First-principles data

DFT (PBEsol) predicts that SiGe [P-3m1] (-4.5% uniaxial strain along [0001], other dimensions held) has an average nearest-neighbor distance of 2.345 angstrom, a minimum distance from Ge to its nearest neighbors of 2.360 angstrom and a longest Ge–neighbour distance in the first coordination sphere of 2.391 angstrom.

DFT (PBEsol) gives tetragonal MnCoNi6 [#123] (uniaxially strained by -3% along [110], zero transverse strain) an average nearest-neighbor distance of 2.391 angstrom, a minimum distance from Mn to its nearest neighbors of 2.391 angstrom and a longest Mn–neighbour distance in the first coordination sphere of 2.478 angstrom.

DFT (r2SCAN) predicts that monoclinic BaBiO3 [C2/m] (+3.38% shear strain between [100] and [010]) has an average nearest-neighbor distance of 2.264 angstrom and a longest Ba–neighbour distance in the first coordination sphere of 2.995 angstrom.

DFT (PBE) predicts that 4H-SiC [#186] (-2.4% (0001) biaxial strain, out-of-plane dimension fixed) has an average nearest-neighbor distance of 1.859 angstrom, a minimum distance from Si to its nearest neighbors of 1.858 angstrom and a longest Si–neighbour distance in the first coordination sphere of 1.890 angstrom.

DFT-LDA predicts that orthorhombic CoB [#62] (+1.6% (001) biaxial strain, out-of-plane dimension fixed) has an average nearest-neighbor distance of 1.955 angstrom, a minimum distance from B to its nearest neighbors of 1.850 angstrom and a longest B–neighbour distance in the first coordination sphere of 2.142 angstrom.

DFT (PBEsol) predicts that rhombohedral Au2AgSn3 [#167] (at the lattice parameters of Au2CuSn3) has an average nearest-neighbor distance of 2.725 angstrom and an average of the 8 shortest interatomic distances from the Ag site of 2.774 angstrom.

DFT (PBEsol) predicts that rhombohedral Ti2O3 [#167] (at the lattice parameters of In2O3) has an average nearest-neighbor distance of 2.039 angstrom and an average of the 6 shortest interatomic distances from the Ti site of 2.159 angstrom.

DFT (PBE) predicts that rutile GeO2 (+2% (100) biaxial strain, out-of-plane dimension fixed) has an average nearest-neighbor distance of 1.926 angstrom, a minimum distance from O to its nearest neighbors of 1.926 angstrom and a longest O–neighbour distance in the first coordination sphere of 1.975 angstrom.

DFT (PBE) gives orthorhombic HfTa2NbC4 [#65] (uniaxially strained by +3% along [100], zero transverse strain) an average nearest-neighbor distance of 2.255 angstrom, a minimum distance from Hf to its nearest neighbors of 2.275 angstrom and a longest Hf–neighbour distance in the first coordination sphere of 2.309 angstrom.

DFT (PBE) predicts that TiSi2O6 [C222] (+1.5% shear strain between [001] and [100]) has an average nearest-neighbor distance of 1.658 angstrom, a minimum distance from Ti to its nearest neighbors of 1.814 angstrom and a longest Ti–neighbour distance in the first coordination sphere of 1.818 angstrom.

DFT (PBE) predicts that tetragonal WReO6 [#123] (+1.5% (001) biaxial strain, out-of-plane dimension fixed) has an average nearest-neighbor distance of 1.903 angstrom, a minimum distance from W to its nearest neighbors of 1.899 angstrom and a longest W–neighbour distance in the first coordination sphere of 1.951 angstrom.

rev-vdW-DF2 predicts that hexagonal FeNbSe4 [#187] (+2.4% (0001) biaxial strain, out-of-plane dimension fixed) has an average nearest-neighbor distance of 2.530 angstrom, a minimum distance from Fe to its nearest neighbors of 2.448 angstrom and a longest Fe–neighbour distance in the first coordination sphere of 2.448 angstrom.

DFT (PBEsol) gives rhombohedral La2Ni7 (+2% (0001) biaxial strain, out-of-plane dimension fixed) an average nearest-neighbor distance of 2.551 angstrom, a minimum distance from Ni to its nearest neighbors of 2.441 angstrom and a longest Ni–neighbour distance in the first coordination sphere of 2.876 angstrom.

DFT (PBEsol) gives tetragonal Mg2HgSeTe2 [#119] (at the lattice parameters of Cd2HgSeTe2) an average nearest-neighbor distance of 2.730 angstrom and an average of the 4 shortest interatomic distances from the Mg site of 2.724 angstrom.

DFT-LDA gives tetragonal Y2CoGa8 [#123] (+2.4% (110) biaxial strain, out-of-plane dimension fixed) an average nearest-neighbor distance of 2.702 angstrom, a minimum distance from Co to its nearest neighbors of 2.446 angstrom and a longest Co–neighbour distance in the first coordination sphere of 2.446 angstrom.

DFT (PBEsol) predicts that hexagonal RuCu3 [#187] (at the lattice parameters of NiCu3) has an average nearest-neighbor distance of 2.456 angstrom and an average of the 12 shortest interatomic distances from the Ru site of 2.528 angstrom.